We ran r2SCAN on ordered Sn$_{0.4}$Si$_{0.4}$Ge$_{0.2}$ [Cm] and found that its average nearest-neighbor distance around Si (CN = 4) is 2.494 Å and its average nearest-neighbor distance around Ge (CN = 4) is 2.519 Å. We ran GAM on ordered Cs$_{0.5}$K$_{0.5}$CdCl$_{2}$Br [I4/mmm] and found that its incompressibility is 27 GPa. In the lab, Si3N4 (amorphous) at ambient pressure shows a band gap of 5.0 eV (298 K). We ran HSE06 on beta-Si$_{3}$N$_{4}$ (at 9 GPa) and found that its calculated VBM–CBM gap is 5.9 eV. We ran r2SCAN+D4 on InGaAl4Te6 [Cm] and found that its m$_{e}$* is 0.40 m_e.